Calculated properties

triclinic LaMnN2 (P1, no. 1) / r2SCAN / largest spin moment within a sphere 3.10 μB
orthorhombic CeAuZn (Pnma, no. 62) / r2SCAN / largest spin moment within a sphere 1.01 μB / best other order less best altermagnet -6.5 meV per magnetic atom
3R-silver ferrite / r2SCAN+U / largest spin moment within a sphere 4.01 μB
Ti2V4C3S3 (C2/c) / r2SCAN / largest spin moment within a sphere 0.57 μB